Q: What does PBEsol on HSE06 geometries give for Mg on Si's site next to interstitial F in 4H-SiC [P63mc] (4H polytype, charge +1, spin 1, on the quasi-cubic site of Si, about Cs symmetry)?
A: The net spin on all the C atoms is 1.74 electrons, the net spin on all the F atoms is 0.04 electrons, the net spin on all the Mg atoms is 0.08 electrons and the net spin on all the Si atoms is 0.14 electrons.